melt-quenched amorphous Co42Fe38B20 by r2SCAN (remark: a learned potential made the glass) -> mass density 7.843 g/cm^3, average coordination number 12.23, average bond length 2.445 angstrom, formation energy relative to the pure elements 0.005 eV atom⁻¹
glassy Si0.85Al0.15O0.73N0.79 by r2SCAN+rVV10 (remark: a learned potential made the glass) -> c_v (harmonic, 100 K) 0.198 J/(g K), c_v (harmonic, 150 K) 0.354 J/(g K), c_v (harmonic, 200 K) 0.494 J/(g K), c_v (harmonic, 250 K) 0.614 J/(g K), c_v (harmonic, 300 K) 0.716 J/(g K), c_v (harmonic, 400 K) 0.868 J/(g K)